Simulation summary

1. cubic AlCuRhSc [F4̄3m, #216], (110)-oriented surface, 6.5 Å thick film: LDA (remark: doubtful: it includes the strain energy of another functional's geometry) surface energy 1.6 J/m2